Calculated properties

- Y2NiRh4As3 (P-4m2): r²SCAN Y 4d PDOS at EF (states/eV/Y atom) 0.41, Ni 3d PDOS at EF (states/eV/Ni atom) 1.23, Rh 4d PDOS at EF (states/eV/Rh atom) 0.50, As 4s PDOS at EF (states/eV/As atom) 0.014, As 4p PDOS at EF (states/eV/As atom) 0.21
- Ta4CuP (P4/mcc): r²SCAN reflectance at 450 nm 55 %, reflectance at 550 nm 57 %, reflectance at 633 nm 54 %, reflectance at 650 nm 54 %
- AgMn3Sn2S8 (R3m): r²SCAN DOS at EF 0.37 per eV per atom
- DyPtF7 (P21/c): r²SCAN electron mass 13° off the ab-plane normal 3.0 m_0, electron effective mass at 13° from the a axis 9.2 m_0, electron effective mass me* along the b direction 12 m_0